{"formula": "otherwise H-terminated Si(110)", "case": "cell's unreacted Ge-H bonds (1, held in place) around the step SiH3* → SiH* + H2(g) (at two bonded surface atoms (Ge-SiH3 and Ge-H)), cell area 1.3 nm²", "xc": "PBEsol Born charges", "remark": "not checked against measurements; rough, from few k-points", "ΣI_IR of their stretches (before the step, E ∥ surface normal) [km/mol]": 10}
{"formula": "α-cristobalite SiO2(101) surface with 4.9 single silanol groups per nm²", "case": "cell's unreacted O-H bonds (5, held in place) around the step O-H* + RuCp2 → O-Ru(C5H5)* + CpH, cell area 1.6 nm²", "xc": "PBEsol Born charges", "remark": "not checked against measurements; rough, from few k-points", "ΣI_IR of their stretches (before the step, E ∥ surface normal) [km/mol]": 34}